## Hg2Mg3SeTe4 [R3m], under biaxial strain of +2% in the (0001) plane
r2SCAN results
hole mass (harmonic mean over directions): 0.206 m_e
energy relative to the unstrained cell: 6.032 meV/atom
mean in-plane stress, positive in tension: 1.451 GPa

## Sr2TeSe2 [I4/mmm], under 1 GPa pressure
r2SCAN results
hole mass (harmonic mean over directions): 0.565 m_e